Simulation summary

V2N (P-31m), In migration by the vacancy mechanism, on V's site, paired with a vacancy of V by RPBE on r2SCAN geometries (remark: the same calculation in r2SCAN missed its lab check) → activation energy of diffusion at a fixed vacancy concentration 2.16 eV
alpha-tin(II) oxide, H interstitial defect neighboring a H interstitial defect, charge 0, C4v symmetry, local vibrational mode: the highest of 3, mainly a stretch of H-H by r²SCAN → share of the mode's kinetic energy (on the other of the defect's two H) 0.53, share of the mode's kinetic energy (on one of the defect's two H) 0.47, angle of the motion from the c axis (for the other of the defect's two H) 1 degrees
the reaction CO2* → CO* + O* on Ni/Si-terminated NiSi(111) precovered with 8.6 CO per nm², 1.16 nm² cell by RPBE//rev-vdW-DF2 (remark: the layer rearranges into a higher form than its reference, and a lower one may exist; the surface itself rearranges) → reverse activation barrier from the separately adsorbed products 0.76 eV
the gas-phase ligand exchange Co(acac)2 + BCl3 → Co(acac)Cl + BCl2OC(CH3)(CHC(CH3)(O)), acac: acetylacetonate by ωB97M-V//ωB97X-D3(BJ) (remark: not checked against measurements) → transition-state enthalpy at 298 K (relative to the separated reactants, quartet path, step 1 of 2) -30.6 kJ/mol
cubic carbon (Fd-3m), H interstitial defect neighboring the vacancy, overall spin moment 1 μB when the defect charge is 0, 2 μB when it is -1 by HISS (remark: may be a broken-symmetry spin state; such values missed their lab check) → relaxation energy (charge 0, from the geometry of charge -1) 0.14 eV, Huang Rhys factor (charge 0, from the geometry of charge -1) 1.6, effective phonon energy (charge 0, along the 0/-1 configuration coordinate) 85 meV, relaxation energy (charge -1, from the geometry of charge 0) 0.13 eV, Huang Rhys factor (charge -1, from the geometry of charge 0) 1.5, effective phonon energy (charge -1, along the 0/-1 configuration coordinate) 84 meV
amorphous In-Ga oxide (In:Ga = 1:5), O atom (bonded to 3 Ga; 3.61 Å from the defect) at interstitial H (charge -1; as a hydroxyl; nearest metals Ga at 2.3 Å, Ga at 2.6 Å, In at 2.7 Å, Ga at 2.8 Å and Ga at 3.1 Å) by r²SCAN (remark: such values missed their lab check; a learned potential made the glass; metals trap two of the electrons, and in HSE06 such forms are almost never as stable as charge +1) → quadrupole coupling C_Q of ¹⁷O 6.00 MHz, field-gradient asymmetry η 0.23
a free-standing (010) film of 6 cation layers cut from polar orthorhombic (Pca21) Hf0.5Zr0.5O2, polar axis c, Hf and Zr in alternate planes, 2×1 cell, bare, doped with 2 N for O and 1 O vacancy per 53 Å² cell, dopants in the second cation layer by r2SCAN+rVV10 (remark: not checked against measurements) → mean number of cations bound to N 4, mean bond length of N 2.160 Å, mean Bader charge of N -1.71 e, shortest distance from O vacancy to N 2.01 Å, shortest distance from N to N 2.85 Å, mean change in the bond vectors far from the dopants 0.08 Å
interstitial H in amorphous In-Sn-Zn-O with an In:Sn:Zn atomic ratio of 1:1:1, 150-atom model no. 1 by HSE06 (relaxed in HSE06) + transition-state theory with r2SCAN prefactors (remark: a learned potential made the glass; the activation energy is too high, to judge by measurements on In-Ga-Zn oxides) → log10 of the defect's diffusivity in cm²/s (charge +1, at 100 °C) -21.3, log10 of the defect's diffusivity in cm²/s (charge +1, at 200 °C) -17.1, log10 of the defect's diffusivity in cm²/s (charge +1, at 300 °C) -14.4, log10 of the defect's diffusivity in cm²/s (charge +1, at 400 °C) -12.6
non-crystalline In–Ga–Zn oxide with [In]:[Ga]:[Zn] = 2:3:1, O atom (neighbours Ga at 1.95 Å (which has 5 O), In at 2.09 Å (4 O), In at 2.32 Å (5 O), In at 2.39 Å (6 O); 2.66 Å from the defect) at an O vacancy holding one H (charge +1; as H on metal; the missing O was bonded to 2 In and 2 Ga; nearest metals Ga at 1.9 Å, Ga at 2.2 Å, In at 2.4 Å, In at 2.4 Å and Zn at 3.5 Å) by r2SCAN ΔSCF (remark: not checked against measurements; a learned potential made the glass; without the cell's charged background, about 0.2 eV higher per unit of positive charge) → core-level O 1s binding-energy shift (relative to its element's mean in the defect-free film) 0.04 eV
CH₃NCCH₂ adsorbed on η2-CuAl(001) terminated by Al and Cu (axes b < c < a) by rev-vdW-DF2 → shortest bond from adsorbate C to surface Al 2.06 Å, shortest bond from adsorbate N to surface Al 1.95 Å, longest C-H bond length within the adsorbate 1.11 Å, C-C bond length within the adsorbate 1.44 Å, longest C-N bond length within the adsorbate 1.47 Å
beta-gallium sesquioxide (C2/m), substitutional K on the Ga site, Ga site type: 6 × O at mean 2.00 Å, spin polarization 1 μB at q = +1 and 0 μB at q = 0 by HSE06 + one-dimensional multiphonon theory (remark: the same atoms are lower as another defect; the carrier changes its orbital on the way; other routes probably dominate; such values missed their lab check badly, and real capture can be far faster) → direct multiphonon capture cross-section at 300 K (electron capture at charge +1) 2e-22 cm², direct multiphonon capture cross-section at 150 K (electron capture at charge +1) 1.1e-23 cm², direct multiphonon capture cross-section at 450 K (electron capture at charge +1) 2.8e-21 cm², direct multiphonon capture coefficient at 300 K (electron capture at charge +1) 4.5e-15 cm³/s, activation energy of the capture cross-section near 300 K (electron capture at charge +1) 0.15 eV
initially bare β-Si3N4(10-10), then modified (added HF: 6.8 per nm²), recoil ejection of NH3 from the surface, non-covalently held NH₃, kicked as one body along the outward surface normal, N depth 0.69 Å from the topmost atom, 1.32 nm² cell, 0 K by r2SCAN+rVV10 on r2SCAN geometries (remark: not checked against measurements) → frozen-atom removal energy (to take neutral NH3 far away with every atom frozen) 0.66 eV
elementary step NH₃* + Cl* ⟶ NH₂* + HCl* on Cl-precovered Mo(321) at 7.2 Cl per nm², slab area 1.11 × 10⁻¹⁴ cm² per cell by rev-vdW-DF2 (remark: this method missed its lab check on clean surfaces' barriers; the barrier may be too high, as the path starts above the reactants' lowest state; the layer rearranges into a higher form than its reference, and a lower one may exist) → activation barrier from the separately adsorbed reactants 1.96 eV, reverse activation barrier from the separately adsorbed products 0.62 eV
F⁻-induced Ti–N scission under aqueous conditions in the Ti(OH)₃-NHTi(OH)₃ cluster model of an oxidized titanium nitride surface, explicit solvation by 3 further H2O, 1 mol dm⁻³ etchant, mechanism in which the metal first coordinates the new ligand by r2SCAN-D4/SMD//B3LYP-D4 (remark: this method missed its lab check; includes the metal's uptake of water; the metal may hold too few waters; forms with a further bridge, which can be much lower, were left out) → Gibbs energy of the reactant complex relative to the separated reactants (25 °C) -30.0 kJ/mol, Gibbs energy of the product complex relative to the separated reactants (25 °C) -109.7 kJ/mol
aqueous oxidation of the Ge-Ge bond of GeH-Ge at a corner of a ten-atom cage cut from germanium and capped with H, as on a (111) face (a cluster model of germanium) by H2O2, 3 additional explicit water molecules, 1 M etchant, single-step oxidation by PBE0-D3(BJ)/SMD//B3LYP-D4 (remark: this method missed its lab check; the change with temperature is unreliable; B3LYP-D4 and ωB97M-V disagree, so the saddle may be misplaced; ωB97M-V's barriers for Ge and SiGe are far above those from measured etch rates) → log10 of the Eyring rate per bond in s⁻¹ (80 °C, 1 mol/L of etchant) -10.7
(V_O + H) complex near the SiO₂/4H-SiC interface, polar faces, 2.6 Å inside the amorphous SiO₂ layer from interface 1, which it forms with the Si face ((0001)) of 4H-SiC by r²SCAN (remark: one site in one model; the passivant doesn't stay bonded at the defect; not checked against measurements) → passivation reaction energy (negative if exothermic) exchanging atoms with H2 molecules (Fermi level at mid-gap of 4H-SiC) -0.14 eV